DFT results

Formula & Space group & System & Functional & Remark & Result & measured \\
\hline
θ-Al2O3 & C2/m & Ge substituting for O (site 2 of 3), 1 in 36 & DFT (r2SCAN) & - & lattice constant a 12.08 Å; lattice constant b 2.931 Å; lattice constant c 5.689 Å; mean distance from the doped site to its 4 nearest neighbours 2.372 Å; change in volume per atom 3.942 % & - \\
BaLaTe$_2$(11$\bar{2}$0) surface & R$\bar{3}$m & slab thickness = 4.6 Å & hybrid DFT (HSE06) & - & work function 2.4 eV & - \\
A15 Mo3Sn & Pm-3n & Lu substituting for Sn, 1 in 8 & DFT-PBEsol & - & substitution energy 1.2 eV & - \\
Na$_2$Al$_2$SSe$_3$ & C2 & Sn$_{\mathrm{Al}}$, substitution level 1/8 & DFT-PBEsol & - & substitution energy 2.2 eV & - \\
Sc$_9$Ni$_3$PtAu$_5$ & Cm & closely spaced impurity pair & hybrid DFT (HSE06) & doubtful: it includes the strain energy of another functional's geometry & interaction energy of the pair (negative for attraction) 0.048 eV & - \\
Sr$_3$Au$_2$SnPb$_3$ & Cm & - & DFT-PBEsol & - & density of states within about 0.4 eV of the Fermi level 0.415 states/eV per atom; shear modulus (Hill average) 18.64 GPa; Young's modulus (Hill average) 48.74 GPa; highest zone-centre vibration of the computed cell 150.2 cm⁻¹; energy of mixing from Sr3Au2Sn4 and Sr3Au2Pb4 in the C2/m structure 7.187 meV/atom; Poisson's ratio (Hill average) 0.308 & - \\
MnGaAl & P4$_2$/mmc & neutral Mn$_{\mathrm{Al}}$, 24 atoms/cell & PBEsol+DMFT & - & largest lasting moment of a d shell in the paramagnet 3.641 μB; largest instantaneous moment of a d shell 3.775 μB & - \\
BaPdCuGa(11$\bar{2}$0) surface & R3m & slab thickness = 8.7 Å & hybrid DFT (HSE06) & - & work function 2.9 eV & - \\
YPd6Al & P4/mmm & neutral H interstitial, 32-atom cell, from the pure elements & DFT (r2SCAN) & - & formation energy -0.3 eV & - \\
KZrF$_5$(0 0 1) surface & Immm & slab thickness = 13.7 Å & DFT (LDA) & doubtful: it includes the strain energy of another functional's geometry & surface energy 0.2 J/m2 & - \\
HfPd$_2$In(1 1 0) surface & P4/mmm & slab thickness = 9.5 Å & DFT (r2SCAN) & - & theoretical band gap 0.0 eV & bulk HfPd2In (Heusler, Fm-3m): band gap = 0 eV (a metal, no gap) \\
spinel Mg$_2$VO$_4$ & - & - & HISS & - & largest spin moment on one atom 0.821 μB & - \\